[DFT (r2SCAN)] InGaZnO4 with an amorphous structure, Ga atom (bonded to 4 O; 3.40 Å from the defect) at an O vacancy holding one H (charge +1; as H on metal; the missing O was bonded to 2 In and 1 Zn; nearest metals In at 2.0 Å, In at 2.2 Å, Zn at 2.6 Å, Ga at 3.4 Å and Ga at 3.6 Å) (remark: such values missed their lab check; a learned potential made the glass; includes a lasting rearrangement of the glass; the sign means little, as η is near 1): nuclear quadrupole coupling constant C_Q of ⁷¹Ga = -14.8 MHz, η_Q = 0.96